First-principles data

crystal & space group & theory & bulk modulus B$_0$ [GPa] \\
\hline
Rb$_2$AgAuTe$_2$ & No. 187 & N12 & 26 \\
BSi$_2$P & No. 122 & MACE-MPA-0 (machine-learned potential) & 115 \\
Ba$_3$SrBi$_2$O & No. 71 & HSE12+SOC & 37 \\
CaPdAg$_4$ & No. 216 & SevenNet-l3i5 (machine-learned potential) & 73 \\
HgInSbSe & No. 160 & GGA-PBEsol & 44 \\
Ti$_2$VAlC$_2$ & No. 156 & MACE-MPA-0 (machine-learned potential) & 177 \\
LiVS3 & Cm & optB88-vdW & 26 \\
HfWTi$_2$Si$_4$ & No. 6 & GGA-PBEsol & 176 \\
Sc4SiSeS2 & P2/m & PET-OMat-S (machine-learned potential) & 84 \\
BeLiVO$_4$ & No. 82 & SevenNet-l3i5 (machine-learned potential) & 52 \\
CaThI6 & C2/m & PET-MAD-S 1.6+D3(BJ) (machine-learned potential) & 11 \\
Pt$_4$GaSi & No. 123 & GGA-PBEsol & 216 \\